First-principles data

HSE06@PBE run on AlIn₃O₆ [No. 8] finished: theoretical band gap = 2.65 eV